## a-InGaZnO4 (low density, 5.53 g/cc), O atom (bonded to 1 In and 2 Zn; 3.31 Å from the defect) at an O vacancy (charge +2; the missing O was bonded to 2 Ga and 2 Zn; nearest metals Zn at 2.1 Å, Ga at 2.3 Å, Ga at 2.4 Å, Zn at 2.4 Å and Ga at 2.9 Å)
LAK on r2SCAN geometries results
remark: such values missed their lab check; a learned potential made the glass
¹⁷O NMR quadrupolar coupling parameter C_Q: 4.87 MHz